Calculated properties

| Formula | Space group | System | expt. | Functional | Remark | Surface energy per unit area [J m⁻²] |
|---|---|---|---|---|---|---|
| Ca2MoN3 | P-1 | (100) surface, 9.8 Å film | - | GGA-PBEsol | - | 1.1 |
| Cd2ZnS3 | #186 | (10-10)-oriented surface, film 10.4 angstroms in thickness | - | r²SCAN | - | 0.4 |
| RbTlAu2I4 | #23 | (0 0 1)-oriented surface, film 8.7 angstroms in thickness | - | optB88-vdW | doubtful: it includes the strain energy of another functional's geometry | 0.2 |
| Al2O3 | #14 | (0 0 1)-oriented surface, film 5.0 angstroms in thickness | Al2O3 (phase not stated): mean surface energy 0.9 J/m² | rigid-ion Morse (force field) | - | 1.8 |
| CaSc2Pt3 | #123 | (1 0 1)-oriented surface, film 12.4 angstroms in thickness | - | HSE | doubtful: it includes the strain energy of another functional's geometry | 1.5 |
| MgZn2Al2 | I4/mmm | (100) surface, 7.7 Å film | - | HSE | doubtful: it includes the strain energy of another functional's geometry | 1.1 |
| RuCo2Ni | R3m | (11-20) surface, 6.3 Å film | - | GGA-PBEsol | - | 2.8 |
| Zn2HfO4 | #55 | (0 1 0)-oriented surface, film 14.4 angstroms in thickness | - | r²SCAN | - | 0.6 |
| Al2PAs | #187 | (11-20)-oriented surface, film 9.1 angstroms in thickness | - | GGA-PBEsol | - | 0.4 |
| MnFe | #164 | (10-10)-oriented surface, film 8.5 angstroms in thickness | - | MEAM (force field) | - | 1.8 |
| ZnWN2 | #194 | (11-20)-oriented surface, film 7.2 angstroms in thickness | - | PET-OMat-S (machine-learned potential) | - | 2.0 |
| Ca2CuO3 | #71 | (1 0 0)-oriented surface, film 8.1 angstroms in thickness | - | LDA | doubtful: it includes the strain energy of another functional's geometry | 1.8 |
| Pb2Ti3O8 | #12 | (1 1 0)-oriented surface, film 10.6 angstroms in thickness | - | MACE-MPA-0 (machine-learned potential) | - | 0.4 |
| Ti3Co2Al3 | P-62m | (10-10) surface, 11.6 Å film | - | r²SCAN | - | 2.6 |
| SrIn2Bi | #59 | (1 0 0)-oriented surface, film 9.7 angstroms in thickness | - | HSE | doubtful: it includes the strain energy of another functional's geometry | 0.4 |
| TiNi3Zn2 | #123 | (1 1 0)-oriented surface, film 7.7 angstroms in thickness | - | GAM | doubtful: it includes the strain energy of another functional's geometry | 1.8 |